Crystal  Method  Remark  Standard deviation of the effective U across sites neighboring voids [eV]
interstitial molecular O₂ in amorphous gallium zinc oxide (Ga:Zn = 5:1)  DD-PBE0  a learned potential made the glass; not checked against measurements, and a related check on crystals missed  0.28
interstitial molecular O₂ in amorphous indium gallium oxide (In:Ga = 3:1)  DD-PBE0  a learned potential made the glass; not checked against measurements, and a related check on crystals missed  0.39